carbon migration along the Si⁰–Si³⁺–O pathway in model A of the interface between (110) silicon and SiO2 (entry 8, with Si–Si bond length 2.34 Å and Si–O–Si bond angle 134°) under an applied strain of -7.0% by PET-MAD (a learned potential) => form. energy w.r.t. the atom in c-Si 0.244 eV, reaction energy ΔE for the diffusion step 4.44 eV
O hopping along Si³⁺-GeH2(for O)-Si⁴⁺ at a Si(111)/SiO2 interface, model A (across 22: Si-O-Si 141°) at -2.4% strain by PET-MAD (a learned potential) => form. energy w.r.t. the atom in c-Si -0.405 eV, reaction energy ΔE for the diffusion step -0.561 eV
Σ9(114) grain boundary in Mo with O at interstitial site 1, C at interstitial site 2 and O at the tight substitutional site by PET-MAD (a learned potential) => segregation energy per defect -2.23 eV, grain boundary energy -3.24 J/m^2, grain-boundary free volume 1.17 Å
P hopping along Si⁰-Ge(for Si³⁺)-O at a Si(110)/SiO2 interface, model C (entry 40: Si-Si 2.34 Å, Si-O-Si 140°) by HSE06 hybrid DFT => form. energy w.r.t. the atom in c-Si 2.71 eV, reaction energy ΔE for the diffusion step 0.0502 eV
O2 on the Rh(111) surface with 1/4 monolayer of preadsorbed oxygen by PET-MAD (a learned potential) => dissociation barrier of O2 0.00 eV, reaction energy for dissociative O2 adsorption -4.46 eV
S-doped Cu Σ13(134) boundary (dopant on the loose substitutional site) by r2SCAN meta-GGA => segregation energy per defect -0.69 eV, grain boundary energy 0.62 J/m^2, grain-boundary free volume 0.797 Å, grain boundary specific resistivity 0.6477 fΩ m²
Al(OH) + H3C–SiH3 insertion reaction by CCSD(T) (PySCF, jul-cc-pV(D+d)Z) => energy barrier of the insertion reaction 196.44 kJ/mol, energy of reaction -54.77 kJ/mol, singlet–triplet splitting of the attacking species 287.70 kJ/mol
O/Cu(111) by r2SCAN (VASP, four layers) => O adsorption energy at 1/4 ML coverage -1.71 eV, differential O adsorption energy from 1/4 to 1/2 ML -0.33 eV, change in work function at a coverage of 1/4 monolayer 0.91 eV, out-of-plane O vibration frequency at 1/4 monolayer 482 1/cm
Sb-doped a-Ti0.50(Si,Ge)0.50 contact on Si0.5Ge0.5 (wide sample 6, dopant on Ge site 6 in layer 1, coordination 1 Ti + 1 Ge + 2 Si) by PET-MAD (a learned potential, unrelaxed) => impurity segregation energy from the bulk -0.931 eV
substitutional antimony impurity at the amorphous-Ti0.50Si0.50-on-Si contact (sample 8, atomic plane 1, Si site 4, first shell of 2 Ti and 2 Si) by a tunnelling model on r2SCAN (VASP, relaxed, spin orbit: False) => log10 of the specific contact resistivity in Ω·cm² -9.34
interfacial O-Si⁴⁺-O hop of As in Si(111)/SiO2 (model D, site 38, θ(Si-O-Si) = 156°, 155°) by PET-MAD (a learned potential) => form. energy w.r.t. the atom in c-Si 4.59 eV, reaction energy ΔE for the diffusion step -0.174 eV
B migration along O–Si⁴⁺–O at the Si(111)/SiO2 interface (model A, site 6, Si–O–Si angles 130° and 120°) by PET-MAD (a learned potential) => form. energy w.r.t. the atom in c-Si 2.71 eV, reaction energy ΔE for the diffusion step 0.194 eV